DFT results

[MACE-MPA-0 (machine-learned potential)] Al4Cu3LiO8 [No. 5], Ge_Al defect (site 1 of 3), 1 in 8: substitution energy = 4.38 eV
[DFT-PBEsol] NiTi3 [No. 221]: energy of formation = -0.09 eV per atom
[DFT-PBEsol] GeSi [No. 156], P_Si defect (site 4 of 6), 1 in 18 (remark: doubtful): net spin moment of the cell = 0.229 μB, largest spin moment on one atom = 0.013 μB
[PET-OMat-S+D3(BJ) (machine-learned potential)] 2H-S2Sn [No. 164], ultrathin sheet, 3 layers: cleavage energy = 0.33 J/m²
[PBE0@PBE] Hf3S4Se2 [No. 12]: calculated band gap = 2.09 eV
[DFT-PBE] ferroelectric LiO3Ta(11-20) [No. 161], 5.1 Å film: electron affinity = 2.50 eV
[DFT-PBEsol] CoNiAs2 [P-3m1], (11-20) surface, 7.2 Å film (remark: doubtful: it includes the strain energy of another functional's geometry): surface energy = 1.39 J/m²
[PET-OMat-S (machine-learned potential)] CHf2N4Nb2Ta [No. 8]: energy of formation = -1.23 eV per atom